Simulation summary

- ZB GaAs, C replacing As paired with a vacancy on the As sublattice (C_As–V_As), μ_tot(q = +1) = 1 μB, μ_tot(q = 0) = 0 μB: HISS (remark: one charge is never the lowest (negative U)) generalised configuration coordinate offset ΔQ between the +1 and 0 charge states 9.25 amu^½ Å, maximum atomic displacement between charge states +1 and 0 0.82 Å
- amorphous oxide of In and Ga in the atomic ratio 3:1, O atom (bonded to 2 In and 1 Ga; 3.27 Å from the defect) at an O vacancy (charge 0; the missing O was bonded to 3 In and 1 Ga; nearest metals In at 1.7 Å, In at 2.0 Å, Ga at 2.4 Å, In at 2.7 Å and In at 3.6 Å): LAK on r2SCAN geometries (remark: such values missed their lab check; a learned potential made the glass) ¹⁷O C_Q 3.72 MHz
- bare cubic TaN(100), distorted, reaction HfCl3* → HfCl2* + Cl* (further dissociation; following HfCl4 → HfCl3* + Cl*; the grafted Hf is bonded to one N of the surface), 1.54 nm² cell: r2SCAN+rVV10 (remark: the ideal slab's distortion is peculiar to this cell) R(Hf-Cl) in the transition-state geometry, bond broken 3.61 Å, lower bound on the imaginary vibrational wavenumber of the transition state 78 cm^-1
- bare Si0.5Ge0.5(100), with buckled dimers (p(2×2)), surface Si atom (bonded to 3 Ge, and to C of the adsorbate; 0.4 Å below the adsorbate-free surface's top heavy atom) beside reacted GaEt3 (split into C4H10Ga (on Ge) and C2H5 (on Si)), coverage 0.82 per nm²: r2SCAN+rVV10 (remark: one random arrangement of the alloy; other products may be lower) shortest Si-Ge bond distance 2.40 Å, largest bond length d(Si–Ge) 2.44 Å, Si–C(ads) bond length 1.89 Å
- amorphous SiBCN with 8% H (modelled as Si28B24N54C8H10), reaction B-N + HBr → B-Br + H-N of one molecule with one B-N bond, at one 1.43 Å bond picked as typical, with the attacked B bonded to 2 N and 1 C, and the leaving N to 2 B and 1 Si at angles of 107° and 120° to the bond, in the product: r2SCAN+rVV10 (remark: the glass is a bond-switching model; other bonds change too; the attacked bond doesn't fully break) interatomic distance from the attacked B center to the leaving-group N 1.64 Å, d(B–Br) between the attacked atom and the Br from the molecule 2.21 Å, d(Br_molecule–H_transferred) 2.64 Å, internuclear distance r from the migrating H to the leaving-group N 1.02 Å
- β-Si3N4(0001) slab capped with 6.0 NH2/nm² and 6.0 NH/nm², etch step (*N)2SiF2 + HCl(g) + NH3(g) → (*N)SiClF2 + *NH + NH3(g) (HCl breaking the Si-N back bond, with NH3 as the proton's relay; once the site has reacted with 1 HF; the site also has a dative bond to *NH2), cell area 1.50 nm²: HSE06-D3(BJ)//r2SCAN+rVV10 (remark: r2SCAN+rVV10 missed its lab check on barriers; a higher saddle may lie on the way; other bonds change too; the saddle covers only a later part of the step; the saddle covers only part of the step) reverse activation energy from an intermediate 1.92 eV
- hydroxylated α-Al2O3(0001), with 15.3 bridging OH per nm², C atom (in C4H10O2Sb; bonded to 2 H, O and C; one of 2 alike) of the adsorbed product of the step O-H* + Sb(OEt)3 → O-Sb(OEt)2* + EtOH, coverage 0.73 per nm²: HSE06 ΔSCF on r2SCAN+rVV10 geometries (remark: not checked against measurements; the product may have lower forms; less sure, as electrons probably drifted into a level that the hole pulls down) core-level C 1s binding-energy shift (relative to C bonded to 2 H, O and C in gaseous Sb(OEt)3) -1.38 eV
- amorphous In-Ga-Zn oxide (In:Ga:Zn = 2:1:2), O atom (bonded to 2 In and 1 Zn; 2.90 Å from the defect) at interstitial H (charge +1; as a hydroxyl; nearest metals Zn at 2.4 Å, In at 2.7 Å, In at 2.7 Å, In at 2.8 Å and Zn at 2.9 Å): DFT-r2SCAN (remark: such values missed their lab check; a learned potential made the glass) ¹⁷O C_Q 4.09 MHz, EFG asymmetry parameter η 0.61
- a-InGaZnO (In:Ga:Zn = 3:2:1), Zn atom (bonded to 4 O; 3.49 Å from the defect) at an O vacancy holding one H (charge -1; as H on metal; the missing O was bonded to 1 In, 1 Ga and 2 Zn; nearest metals Ga at 1.8 Å, Zn at 1.8 Å, In at 2.4 Å, Zn at 2.4 Å and Ga at 2.6 Å): DFT-r2SCAN (remark: not checked against measurements; a learned potential made the glass; it may ionize in a larger cell; metals trap two of the electrons, and in HSE06 such forms are almost never as stable as charge +1; without the cell's charged background, about 0.2 eV higher per unit of positive charge; with the core hole its sign may differ) Zn 1s binding energy shift without final-state effects, relative to the Zn average in the defect-free film 0.29 eV, Zn 1s BE shift (initial state only, same atom, defective minus pristine) 0.08 eV
- (101) surface of α-cristobalite SiO2 with a single-silanol density of 4.9 nm⁻², C atom (in a molecule with no bond to the surface; bonded to 2 H and 2 C; one of 2 alike) of intact adsorbed BuSH, surface concentration Γ = 0.61 nm⁻²: r2SCAN ΔSCF on r2SCAN+rVV10 geometries (remark: not checked against measurements) core-level C 1s binding-energy shift (relative to C bonded to 2 H and 2 C in gaseous BuSH, the lower in binding energy of 2 such) -0.43 eV, initial-state part of the C 1s shift (relative to C bonded to 2 H and 2 C in gaseous BuSH, the lower in binding energy of 2 such) 0.17 eV, final-state (screening) part of the C 1s shift (relative to C bonded to 2 H and 2 C in gaseous BuSH, the lower in binding energy of 2 such) -0.60 eV
- a-InGaZnO (In:Ga:Zn = 2:1:3), In atom (bonded to 6 O at 2.11 to 2.24 Å), sample 3, generated by quenching, no defect introduced: r2SCAN with semicore states (remark: such values missed their lab check, which had only other elements; a learned potential made the glass) ¹¹⁵In C_Q -178 MHz
- Si(100)-(2×1):I with one I on each dimer atom, etch step F(g) → F (on its neighbour Si), with none of the surface's bonds parted (the first reaction of F• near the Si-Si dimer bond of (*Si)2(*SiI)SiI), 1.18 nm² supercell: r2SCAN+rVV10 (remark: this method missed its lab check on barriers; a barrierless path may exist; a higher saddle may lie on the way; another bond may react more easily; includes the strain of a crowded layer; its electronic state is in doubt; semilocal DFT tends to lower or remove radicals' barriers; the etchant has already bound at the start; the path was followed in a higher electronic state; the saddle may be that of another motion) E_TS − E_IS 0.46 eV